Simulation summary

HSE12s run on YSiGe (space group P2/c, #13), superlattice, 2/2 stacking finished: N(E) within ~0.4 eV of E_F = 0.310 states/eV per atom
HSE06 run on Ti₂RuIr (space group Fm3̄m, #225) finished: N(E) within ~0.4 eV of E_F = 0.844 states/eV per atom
r2SCAN run on Mn₂Rh₂Co₂AlGa (space group P4̄m2, #115), superlattice, 1/1 stacking finished: magnetization M = 1.13 Bohr magnetons per atom
r2SCAN+D3(BJ) run on Ti₄AlGaO₂ (space group P3̄m1, #164), superlattice, 2/2 stacking finished: volume = 12.5 Å³/atom
TM run on Po₃Bi₂, isolated sheet, bilayer, one layer rotated by 180°, Po over deeper-lying Po finished: E_vac − E_VBM = 4.63 eV
r2SCAN run on Fe3CuBi2Sb2Te4 (space group P1), 2 + 2 superlattice (remark: not the ground state) finished: theoretical density = 6.381 g/cm3, average nearest-neighbor distance = 2.592 Å, a-axis lattice constant = 6.265 Å, unit cell dimension b = 8.787 Å, length of lattice vector c = 13.26 Å, mean Sb NN distance = 2.568 Å
AK13 run on Ag₂ScAlO₄ (space group P2/c, #13), superlattice, 2/2 stacking finished: hole effective mass (harmonic mean over directions) = 1.703 m0
GFN1-xTB (tight binding) run on SiGe (space group P2₁, #4), superlattice, 2/2 stacking finished: calculated energy band gap = 0.36 eV [experiment: Si0.5Ge0.5 (alloy, amorphous): optical gap 1.43 eV (film, hydrogenated a-Si,Ge:H, about 50 at.% Ge, magnetron sputtered, Tauc plot)]
AM05 run on SnPbMg₂Se₂Te₂ (space group P3m1, #156), superlattice, 1/1 stacking finished: CBM effective mass = 0.33 m0
r2SCAN run on Ca4Pt4ZnCd (space group Pmmn), 2 + 2 superlattice finished: volume = 21.6 Å³/atom
PBEsol run on Th₂CuAgAs₂O₂ (space group P4̄m2, #115) finished: formation energy per atom = -1.93 eV atom⁻¹
HSE06 run on B2 PdAl (space group Pm-3m) finished: volume = 14.2 Å³/atom
r2SCAN run on MgCdY6Al4 (space group P4/mmm), 2 + 2 superlattice finished: volume = 24.5 Å³/atom
MACE-MPA-0 (machine-learned potential) run on LaYIr2AlGa2 (space group Cm), 2 + 2 superlattice finished: formation energy per atom = -0.77 eV atom⁻¹
HSE06 run on SrY₂Se₂S₂ (space group P2/m, #10), superlattice, 3/3 stacking finished: volume = 28.8 Å³/atom
PET-OMat-S (machine-learned potential) run on Cs₂Cd₂SbBi (space group P4mm, #99) finished: bulk modulus B = 15 GPa
LDA run on CoNiSi2 (space group P21/m), 1 + 1 superlattice finished: calculated energy band gap = 0.00 eV
HSE06 run on CaScCuSe₃ (space group P2₁/m, #11) finished: mean separation ⟨d⟩ between scandium and its 6 closest neighbors = 2.718 Å
HSE06 run on MgCdAt4 (space group I-4), 3 + 3 superlattice finished: theoretical density = 5.561 g/cm3, average nearest-neighbor distance = 2.867 Å, a-axis lattice constant = 6.891 Å, length of lattice vector c = 36.86 Å, mean separation ⟨d⟩ between magnesium and its 4 closest neighbors = 2.844 Å, mean separation ⟨d⟩ between cadmium and its 4 closest neighbors = 2.905 Å
r2SCAN run on LuBiO₄ (space group C2/c, #15) finished: hole effective mass (harmonic mean over directions) = 2.967 m0
LDA run on Fe₂Co₄ZnSi (space group P4/mmm, #123), superlattice, 1/1 stacking finished: magnetization M = 1.21 Bohr magnetons per atom
PBEsol run on HfIrNiSi₃ (space group R3m, #160) finished: volume = 15.5 Å³/atom
HSE06 run on RbScSeS (space group Pm, #6), superlattice, 3/3 stacking finished: calculated energy band gap = 2.55 eV
OFR2 run on BaSr₂Mg (space group P4mm, #99) finished: volume = 47.3 Å³/atom
PBEsol run on V2Fe (space group I4/mmm) finished: magnetization M = 0.07 Bohr magnetons per atom
PBEsol run on TaNbCr₄ (space group F4̄3m, #216) finished: volume = 13.4 Å³/atom
SevenNet-0 (machine-learned potential) run on Ca₂Pb₄Te₃Se₃ (space group Pmmm, #47), superlattice, 1/1 stacking finished: formation energy per atom = -0.91 eV atom⁻¹
r2SCAN+D3(BJ) run on Nb₄Se₃S₃ (space group P1̄, #2), superlattice, 2/2 stacking (remark: doubtful: the cells may differ in a second way, such as a distortion that only some of them made, so their differences needn't come from the stated change) finished: N(E) within ~0.4 eV of E_F = 0.429 states/eV per atom
PBEsol run on LiCuSiS₃ (space group P1, #1), superlattice, 2/2 stacking finished: theoretical density = 2.995 g/cm3, average nearest-neighbor distance = 2.187 Å, a-axis lattice constant = 6.356 Å, unit cell dimension b = 6.469 Å, length of lattice vector c = 12.38 Å, mean separation ⟨d⟩ between copper and its 4 closest neighbors = 2.297 Å
r2SCAN run on NaPoSeS (space group P2/c, #13), superlattice, 2/2 stacking (remark: doubtful) finished: N(E) within ~0.4 eV of E_F = 0.225 states/eV per atom
r2SCAN run on platinum digermanide (space group Pnnm, #58) finished: formation energy per atom = -0.32 eV atom⁻¹
r2SCAN run on Zr₂WSiGe (space group Pmc2₁, #26), superlattice, 2/2 stacking finished: N(E) within ~0.4 eV of E_F = 0.323 states/eV per atom